Simulation summary

compound, symmetry, case, functional, remark, result
HfO2, Pca21, "La on Hf's site next to interstitial H, in its lowest form at each charge", HSE06, not checked against measurements, lowest principal value of the elastic dipole (positive if it expands the crystal) (charge 0) 17.9 eV; middle principal value of the elastic dipole (positive if it expands the crystal) (charge 0) 21.5 eV; highest principal value of the elastic dipole (positive if it expands the crystal) (charge 0) 23.2 eV
splitting of CH₃NH₂* into CH₃* and NH₂* on the Mo₅Si₃(110) surface with silicon as the outermost layer, -, -, r2SCAN+rVV10//rev-vdW-DF2, not checked against measurements, reaction energy (each species adsorbed separately) -1.18 eV
Ti₂AlN, P6₃/mmc, "oxygen trapped by the nitrogen vacancy, O next to 6 Ti, including the vacancy's formation, O taken from H2O with release of H2, removed N referred to the pure element", RPBE on rescaled r2SCAN geometries, not checked against measurements, solution energy (without zero-point energy) 1.21 eV; solution energy (with zero-point energy from r2SCAN) 1.00 eV
CuAu-I ordered InGaAs2, P-4m2, "Sn on In's site next to a vacancy of In, an ordered alloy, in its lowest form at each charge", HSE06, not checked against measurements, transition level above the valence band top at a hydrostatic volume change of -1.5% (-1/-2) 0.460 eV; transition level above the valence band top at a hydrostatic volume change of +1.5% (-1/-2) 0.451 eV; transition level above the valence band top at -2% biaxial strain in the (001) plane (-1/-2) 0.486 eV; transition level above the valence band top at -1% strain under uniaxial stress along [100] of the tetragonal cell in the most favourable orientation (-1/-2) 0.466 eV; transition level above the valence band top at +1% strain under uniaxial stress along [100] of the tetragonal cell in the most favourable orientation (-1/-2) 0.455 eV
reaction Ru(C6H6)(chd)* → Ru(cyclo[CH2CHCHCHCHCH])(C6H6)* + H* on Ru(0001) precovered with 7.5 CO per nm², -, "1.59 nm² cell, chd: 1,3-cyclohexadiene", RPBE//rev-vdW-DF2, -, "energy of the transition state less that on the clean surface, both relative to the gas 0.19 eV"
amorphous organosilicate dielectric (SiCOH) containing one -CH3 group per silicon atom (simulated as Si₂₂C₂₂O₃₃H₆₆), -, "reaction Si-O + CH3OH → Si-OCH3 + H-O of one molecule with one Si-O bond, at one 1.62 Å bond picked as typical, with the attacked Si bonded to 3 O and 1 C, and the leaving O to 2 Si at an angle of 132° to the bond, with the molecule beside it, before it reacts", r2SCAN+rVV10, the glass is a bond-switching model, distance from the attacked Si to the leaving O 1.62 Å; distance from the attacked Si to the molecule's O 5.21 Å; distance from the molecule's O to the transferred H 0.97 Å; distance from the leaving O to the transferred H 6.23 Å
zirconium carbide, Fm3̄m, "in tension along [100], other stresses relaxed", r2SCAN, past the first instability in r2SCAN, strain energy (at 10% tensile strain) 122.0 meV/atom; strain energy (at 12.5% tensile strain) 174.8 meV/atom; strain energy (at 15% tensile strain) 231.3 meV/atom; strain energy (at 17.5% tensile strain) 290.0 meV/atom; strain energy (at 20% tensile strain) 349.5 meV/atom; strain energy (at 22.5% tensile strain) 409.0 meV/atom
germanium monovacancy near the interface of GeO₂ with the (001) face of germanium, -, "3.5 Å into the Ge from interface 1, at a site bonded to 4 Ge", HSE06, one site in one model, "net spin moment (charge state -1) 1 μB; shortest distance across the vacancy, Ge-Ge (charge state -1) 3.19 Å; largest Hirshfeld spin of one atom, on Ge (charge state -1) 0.46 μB"